Calculated properties

Crystal, Symmetry, System, Method, Remark, Result
LaAuSTe, R-3m, "2D slab, 2 layers", vdW-DF, -, calculated band gap 0.00 eV
Ba2MgAgAl4, C2/m, -, AM05, doubtful: it includes the strain energy of another functional's geometry, energy of formation -0.09 eV/atom
ordered Hf0.5Ti0.5S0.25Se1.75, P3m1, "neutral S(Se) defect (site 5 of 7), 36-atom cell, from the pure elements", optB88-vdW, doubtful: it includes the strain energy of another functional's geometry, defect formation energy -0.66 eV
Li2MgCoF6, R3, -, HSE06, -, energy of formation -3.09 eV/atom
Nb2Te3, C2/m, -, PBEsol, -, density of states within about 0.2 eV of the Fermi level 0.632 states/eV per atom
ε-indium monoselenide, P-6m2, "Be(Se) defect (site 2 of 2), 1 in 16", r²SCAN+rVV10, doubtful, net spin moment of the cell 0.222 μB; largest spin moment on one atom 0.058 μB
Sc2C, P-3m1, "(11-20) surface, 6.6 Å film", r2SCAN, -, work function 2.98 eV
Sn2Te5, C2/m, "(010) face, 10.7 Å film", WC, -, calculated smallest direct gap 0.449 eV
Ga8P6AsSb, Amm2, "neutral Ga-on-P antisite (site 3 of 3), 32-atom cell", HSE06, -, calculated gap between filled and empty levels 0.000 eV
Ir2CoNi, I-4m2, -, MACE-MPA-0 (machine-learned potential), -, bulk modulus 288 GPa
Sc3S2, R-3m, -, MACE-MPA-0 (machine-learned potential), -, elastic constant C44 55.38 GPa; Poisson's ratio (Hill average) 0.251; longitudinal speed of sound in a polycrystal 6.635 km/s; transverse speed of sound in a polycrystal 3.824 km/s; elastic Debye temperature 469.6 K
Al6PAsSb4, P1, "Si(P) defect, 1 in 4", r2SCAN, -, lattice constant a 4.215 Å; lattice constant b 8.473 Å; lattice constant c 9.464 Å; mean distance from the doped site to its 4 nearest neighbours 2.454 Å; change in volume per atom 0.441 %